AlCuFe₄Te₈ (P-42m, No. 111) by PET-OMat-S (machine-learned potential) (remark: not the ground state; without LO-TO splitting) -> top optical phonon 275 cm-1